DFT results

With DD-RSH-CAM, we obtain for K at the Be position in α-beryllia a minimum K–O interatomic distance in charge state +2 of 2.11 Å, a displacement of K from the lattice site in charge state +2 of 0.17 Å, a minimum K–O interatomic distance in charge state +1 of 2.10 Å, a displacement of K from the lattice site in charge state +1 of 0.17 Å, a minimum K–O interatomic distance in charge state 0 of 2.07 Å and a displacement of K from the lattice site in charge state 0 of 0.18 Å.